Computed values

Q: What does r2SCAN meta-GGA give for cubic ordered Sn0.125Si0.875 [P-43m, #215]?
A: The G_VRH is 60.19 GPa, the E_Hill is 146.8 GPa, the elastic constant C11 is 148.7 GPa, the elastic constant C12 is 56.36 GPa and the elastic constant C44 is 71.90 GPa.

Task: estimate the MACE-MPA-0 (machine-learned potential) result for trigonal In3P2As [P3m1, #156].
Answer: G_VRH 25.50 GPa, E_Hill 67.40 GPa, elastic constant C11 104.1 GPa, elastic constant C12 46.12 GPa, elastic constant C13 39.05 GPa and elastic constant C33 110.8 GPa